DFT results

A neutral O vacancy (V(O)) (next to 1 Ge and 2 Hf) in orthorhombic HfGeO₄ (No. 65) (supercell size: 24 atoms, reference: pure elements) was studied in MACE-MPA-0+D3(BJ) (machine-learned potential), where its defect formation energy equals 5.51 eV.